DFT results

Crystal, Symmetry, Theory, BSE core-exciton binding energy of the first Cl K-edge peak [eV]
orthorhombic hydrogen chloride, Cmc2₁, BSE on r²SCAN, 4.7